CuB₂O₄ (I4̄2d, tetragonal) by r²SCAN => elastic constant C11 388 GPa, elastic constant C12 100 GPa, elastic constant C13 107 GPa, elastic constant C33 312 GPa, elastic constant C44 112 GPa, elastic constant C66 92.5 GPa
Zr₆C₅ (P3₁12, trigonal) by r²SCAN => mean Bader effective charge QB of Zr 1.76 e, mean Bader effective charge QB of C -2.11 e
Pr₄V₅Si₄O₂₂ (P1̄, triclinic) by r²SCAN+U => elastic constant C24 4.6 GPa, elastic constant C25 3.4 GPa, elastic constant C26 0.9 GPa, elastic constant C34 2.4 GPa, elastic constant C35 0.2 GPa, elastic constant C36 -0.4 GPa
Fr3PuO4(OH)2·3H2O (C2/c) by r²SCAN+U => hull distance 0.0 meV atom⁻¹, crystallographic density Dx 5.85 g cm⁻³
MgAgAu14 (P4/mmm) by r²SCAN => average interband dielectric loss factor ε″ over the 800–2500 nm band 16
LaSc₄Al₅ (P4/mmm, tetragonal) by r²SCAN => bare Drude plasma energy 2.94 eV, lowest bare plasma energy over all polarisations 1.70 eV, lowest-energy plasmon 13.74 eV, quasi-static Q_LSPR (−ε1/ε2) at 633 nm 0.09, solar absorptivity of the opaque material 41 %, visible light transmittance of a 10 nm film 19 %
Mg₇Ga₃ (C2/m, monoclinic) by r²SCAN => hyperbolic window width 0.00 eV, average interband dielectric loss factor ε″ over the 800–2500 nm band 62
CsNp(SO4)2 (P21/c) by r²SCAN+U => hull distance 0.0 meV atom⁻¹, crystallographic density Dx 5.03 g cm⁻³
Y₂Cu₅Ga₅ (Pmmm, orthorhombic) by r²SCAN => gallium 4p occupation number per atom 2.5, occupied Ga 4p band center relative to the Fermi level -3.70 eV
BiSb₇Te₁₂ (C2/m, monoclinic) by r²SCAN + SOC => valence-band spin splitting 0.00 meV, valence-band spin-splitting constant 0.00 eV Å, conduction-band spin splitting Δc 0.00 meV, spin-splitting coefficient αCB 0.00 eV Å
La2Pd3Si (Fmmm) by r²SCAN => electronic density of states at the Fermi level N(EF) 0.66 per eV per atom
Gd₂RuB₆ (Pbam, orthorhombic) by r²SCAN => volume dependence of the magnetic moment, ∂ln m/∂ln V 0.02, inverse volume compressibility 198 GPa